With DFT-HSE06, we obtain for near-interface Ga dangling bond (N3 backbonds) + SH, Si₃N₄ on polar GaN (distance from interface 1 0.6 Å, within GaN, (0001) Ga-face in contact with Si₃N₄) (remark: one site in one model; the site was built around H, so may be tight; a lower structure may be missing; not checked against measurements) a passivation reaction energy (negative if exothermic) exchanging atoms with orthorhombic S8 and H2 molecules (Fermi level at mid-gap of GaN) of 0.97 eV and a ΔEr of passivation by H₂S releasing 1/2 H₂ (ΔEr < 0 exothermic), EF = midgap of GaN of 1.40 eV.